Calculated properties

Formula, Space group, System, Functional, Remark, Result, lab value
Zr4CN3, P4/mmm, "neutral missing zirconium atom (V_Zr) (site 3 of 3), 32-atom supercell at +2.4% (001) epitaxial strain", PBEsol, -, mean outward displacement of first-shell atoms from the defect site 0.093 Å; max. displacement of host atoms 0.113 Å, -
ZrAsBr, P3m1, "sheet, 2 layers", optB88-vdW, doubtful, electron effective mass m* 1.80 m0, -
scandium oxide Sc2O3, R-3c, -, PBE+rVV10L, -, calculated bandgap 4.15 eV, "Sc2O3 (cubic, Ia-3): band gap 6.0 eV"
palladium platinum selenide Pd3PtSe8, R-3, -, MACE-MPA-0 (machine-learned potential), -, ΔHf -0.27 eV/atom, -
gadolinium yttrium nitride GdYN2, P4/mmm, -, LDA, -, N(E) within ~0.2 eV of EF 0.043 states/eV per atom; spin polarization near the Fermi level 54.10 %; maximum local spin moment 6.892 μB, -
CuZnO2, P-4m2, "Al substituting for Zn, 1 in 8", PBE, -, substitutional energy -4.33 eV, -
GeSiO4, Cmmm, "(010) surface, 15.3 Å film", MS2, -, valence band maximum below the vacuum level 7.89 eV, -
gallium aluminum phosphide GaAlP2, R3m, "(11-20) face, 3.9 Å thick layer", PBE, -, E_surf 0.64 J/m2, -
P-AuBr, -, "freestanding sheet, 4-layer slab", PBEsol+D3(BJ), -, electron affinity 3.72 eV, -
ZrTiSiGe, P2_1/m, -, PBE, doubtful: it includes the strain energy of another functional's geometry, ΔHf -0.75 eV/atom, -
WTiS2Te2, P-6m2, "neutral titanium-on-tellurium antisite (Ti_Te), relative to the pure elements, supercell of 24 atoms", PBE+D3(BJ), -, formation energy E_f 1.04 eV, -
Ge2N2O, Cmc21, "(110) surface, 14.8 Å film", HSE06@PBE, -, calculated min. direct gap 3.541 eV, -